Computed values

## ScCu2Si3 in C2/m
DFT-r2SCAN results
DOS at the Fermi level: 0.22 per eV per atom

## V12RhSi3 in Pmmm
DFT-r2SCAN results
DOS at the Fermi level: 0.91 per eV per atom

## Sr5Pd2In in I4/mcm
DFT-r2SCAN results
volume-specific absorption cross-section σ_abs/V of a small sphere in H₂O (400–700 nm): 34 μm²/μm³
volume-specific absorption cross-section σ_abs/V of a small sphere in H₂O (700–1350 nm): 6.9 μm²/μm³

## Cs2Bi2US6 in C2/m
r2SCAN+rVV10 shifted to the HSE06 gap results
index of refraction at 589 nm for light polarized perpendicular to the ab-plane: 2.25
refractive index nb at 589 nm: 2.51
real part of the refractive index for E ∥ a at 589 nm: 2.51

## Nb6Mn5Fe in Immm
DFT-r2SCAN results
modulus of rigidity (G): 95.5 GPa
elastic modulus: 251 GPa
Poisson ratio (ν): 0.31
crystal density: 8.62 g/cm³
bulk modulus under hydrostatic loading: 223 GPa
universal anisotropy: 0.47

## Sn4Te3S in R-3m
r2SCAN+rVV10 results
minimum tin–sulfur bond distance d_min: 2.94 angstrom
minimum tin–tellurium bond distance d_min: 3.15 angstrom

## LuPdGa in Pnma
DFT-r2SCAN results
Lu 5d PDOS at EF (states/eV/Lu atom): 0.57
Lu 4f PDOS at EF (states/eV/Lu atom): 0.003
Pd 4d PDOS at EF (states/eV/Pd atom): 0.19
Ga 4s PDOS at EF (states/eV/Ga atom): 0.041
Ga 4p PDOS at EF (states/eV/Ga atom): 0.57

## RbBrCl3 in P1
r2SCAN+rVV10 results
electron effective mass m*: 0.78 m₀

## Tl2SrUSe4 in P2/m
r2SCAN+rVV10 shifted to the HSE06 gap results
refractive index at 589 nm in a direction 42° from the a axis: 2.64
refractive index nb at 589 nm: 2.78
refractive index (589 nm, 24° from c): 2.79

## CuMn4O8 in C2/m
DFT-r2SCAN results
⟨μ_spin(Cu)⟩ including induced moments: 0.77 Bohr magnetons

## FrMnP4O12 in P2_1
r2SCAN+U results
E_above_hull: 0.0 meV per atom
crystal density: 3.74 g/cm³
formation enthalpy with spin-orbit coupling: -2.400 eV atom⁻¹

## Rb3Sc3TiS8 in R-3m
DFT-HSE06 results
calculated Eg (direct): 1.96 eV
calculated Eg^SOC: 1.93 eV

## norsethite barium magnesium carbonate in R-3c
DFT-r2SCAN results
E_above_hull: 1 meV per atom
atomisation energy per atom: 5.93 eV atom⁻¹
crystal density: 3.83 g/cm³
experiment: BaMg(CO3)2 (norsethite, R32): density = 3.84 g/cm³ (calculated from lattice constants, X-ray density)

## TiFe2Rh in F-43m
DFT-r2SCAN results
spectral reflectance R(λ) at 450 nm: 56 %
spectral reflectance R(λ) at 550 nm: 57 %
spectral reflectance R(λ) at 633 nm: 59 %
spectral reflectance R(λ) at 650 nm: 59 %

## Co2PtSe4 in Fd-3m
DFT-r2SCAN results
N(EF) with SOC: 0.42 per eV per atom

## Ti2Co3 in I4/mmm
DFT-r2SCAN results
B0: 162 GPa